La2TiGaO6 (P4/mmm, no. 123) by PET-OMat-S (machine-learned potential) => bulk elastic modulus 175 GPa
wurtzite magnesium monoxide (P63mc, no. 186) by rigid-ion Morse (force field) => bulk elastic modulus 115 GPa; vs measured: MgO (Fm-3m): bulk modulus 162 GPa (300 K)
ordered AlP0.25As0.75 (Amm2, no. 38) by DFT (PBE) => bulk elastic modulus 71 GPa
magnesium metaniobate (MgNb2O6) (P21/c, no. 14) by SevenNet-0+D3(BJ) (machine-learned potential) => bulk elastic modulus 133 GPa